Calculated properties

VSrKF6 [P-31c]
functional: r2SCAN+U
nearest neighbours (V–F): 1.95 Å
nearest neighbours (Sr–F): 2.43 Å
nearest neighbours (K–F): 2.65 Å

HgMn(SeCN)4 [I-4]
functional: r2SCAN shifted to the HSE06 gap
refractive index at 589 nm (across c): 2.21
refractive index at 589 nm (along c): 2.01

Pd2Cs3Cl7 [I4/mmm]
functional: HSE06
calculated band gap: 1.95 eV

OsBi2NaO6 [R3]
functional: r²SCAN
hole mass (in the ab plane): 4.4 m_e
hole mass (along c): 3.8 m_e

Ag6CaGe2 [P4/mmm]
functional: r²SCAN
mean Bader basin volume (Ca): 14.6 Å³
mean Bader basin volume (Ag): 18.8 Å³
mean Bader basin volume (Ge): 22.1 Å³

In9Pd2Mg3 [Immm]
functional: r²SCAN
plasma frequency: 5.34 eV
rms Fermi velocity: 8.81 ×10⁵ m/s
resistivity times mean free path: 16.1 ×10⁻¹⁶ Ω m²
lowest plasma frequency: 4.98 eV
highest plasma frequency: 5.80 eV
resistivity times mean free path along best axis: 14.3 ×10⁻¹⁶ Ω m²

Zn8MgY3 [R3m]
functional: r²SCAN
energy of formation: -0.33 eV/atom

RuCaO4 [Pbcn]
functional: r²SCAN
largest spin moment within a sphere: 0.84 μB
best other order less best altermagnet: -3.3 meV per magnetic atom

Sc2Si9B36C [Cm]
functional: r²SCAN
volume: 9.9 Å³/atom

GaNaRb2As2 [Ibam]
functional: r2SCAN+rVV10 shifted to the HSE06 gap
refractive index at long wavelengths: 2.65
electronic permittivity: 7.00
refractive index at 589 nm: 3.27
birefringence at long wavelengths: 0.175
birefringence at 589 nm: 0.224
onset of direct absorption at 1 per μm: 1.77 eV

V4MgS8 [P-1]
functional: r²SCAN
bulk over shear modulus: 1.52
longitudinal sound speed: 5.71 km/s
transverse sound speed: 3.38 km/s
mean sound speed: 3.75 km/s
Debye temperature: 423 K
minimum lattice thermal conductivity: 1.0 W/(m K)

AcYRb2S4 [P2/m]
functional: r2SCAN + spin-orbit coupling
valence spin splitting: 0.00 meV
valence spin splitting coefficient α: 0.00 eV Å
conduction spin splitting: 0.00 meV
conduction spin splitting coefficient α: 0.00 eV Å

ZrBaSe3 [Pnma]
functional: r2SCAN + spin-orbit coupling
valence spin splitting: 0.00 meV
valence spin splitting coefficient α: 0.00 eV Å
conduction spin splitting: 0.00 meV
conduction spin splitting coefficient α: 0.00 eV Å

SnCdCs2 [Cmcm]
functional: r²SCAN
energy of formation: -0.30 eV/atom

CuAg2LiCl4 [Pmn21]
functional: r2SCAN + spin-orbit coupling
valence spin splitting: 0.00 meV
conduction spin splitting: 0.00 meV

Tl2InTiBr6 [P-1]
functional: r2SCAN+U+rVV10 shifted to the HSE06 gap
calculated onset above band gap: 0.09 eV
onset of direct absorption at 10 per μm: 3.20 eV
direct absorption at 589 nm: 0.00 per μm
efficiency of an ideal solar cell 0.5 μm thick by direct absorption: 14.7 %

C14H11N3O2 [P-1]
functional: r2SCAN+rVV10
bulk modulus: 10 GPa

HfSiTe [P4/nmm]
functional: r2SCAN+rVV10
mean interband ε2 from 800 to 2500 nm: 10

CdSbSe2Cl [C2/m]
functional: r2SCAN + spin-orbit coupling
r2SCAN gap with the coupling: 1.43 eV

La2NiPN [P21/m]
functional: r²SCAN
states at the Fermi level per eV per atom of its element (La 5d): 0.32
states at the Fermi level per eV per atom of its element (La 4f): 0.036
states at the Fermi level per eV per atom of its element (Ni 3d): 0.30
states at the Fermi level per eV per atom of its element (P 3p): 0.096
states at the Fermi level per eV per atom of its element (N 2p): 0.080

Zr2Sc3N4 [C2/m]
functional: r²SCAN
interband ε2 (3 eV): 4.7
interband ε2 (5 eV): 5.5

Y2OI3 [C2/m]
functional: r2SCAN+rVV10
mean Bader basin volume (Y): 16.0 Å³
mean Bader basin volume (O): 14.0 Å³
mean Bader basin volume (I): 48.7 Å³

Zn2Au3Ba [Cmcm]
functional: r²SCAN
energy of formation: -0.58 eV/atom

Sc3LaNa4Se8 [R-3m]
functional: r²SCAN
electron mass (in the ab plane): 0.73 m_e
electron mass (along c): 1.4 m_e

YSr2F8 [P-1]
functional: HSE06
calculated band gap: 2.43 eV

NbTa15 [Cmmm]
functional: r²SCAN
interband ε2 (0.5 eV): 13
interband ε2 (0.75 eV): 6.2
interband ε2 (1 eV): 6.1
interband ε2 (1.25 eV): 7.2
interband ε2 (1.5 eV): 7.0
interband ε2 (2 eV): 5.8

V5Ti3MgO16 [P1]
functional: r2SCAN+U
electron mass (at 6° from a): 1.5 m_e
electron mass (at 6° from the normal to the ac plane): 7.1 m_e

Ba3TeSe2 [Immm]
functional: r2SCAN+rVV10
field gradient Vzz (Te): 2.49 ×10²¹ V/m²
field gradient's asymmetry (Te): 0.72
field gradient Vzz (Se): 1.26 ×10²¹ V/m²
field gradient's asymmetry (Se): 0.49

C26H24Br2CoN4O8 [P-1]
functional: r2SCAN+rVV10
nearest neighbours (C–Br): 1.90 Å
nearest neighbours (Co–O): 2.07 Å

Sc2Cs2Sb2O7 [P-3m1]
functional: r2SCAN shifted to the HSE06 gap
refractive index at long wavelengths: 1.77
electronic permittivity: 3.14
refractive index at 589 nm: 1.81
birefringence at long wavelengths: 0.032
birefringence at 589 nm: 0.039
Abbe number: 28

PdCoGe2 [Pmc21]
functional: r²SCAN
log moment slope with log volume: 7.83
hydrostatic bulk modulus: 137 GPa

C16H14AuI3N2S4 [P21/m]
functional: r2SCAN+rVV10
electrons per atom (filled shells, C 2p): 2.8
band centre from the valence band top (filled shells, C 2p): -5.61 eV
electrons per atom (filled shells, S 3p): 4.0
band centre from the valence band top (filled shells, S 3p): -3.72 eV
electrons per atom (filled shells, I 5p): 5.2
band centre from the valence band top (filled shells, I 5p): -1.38 eV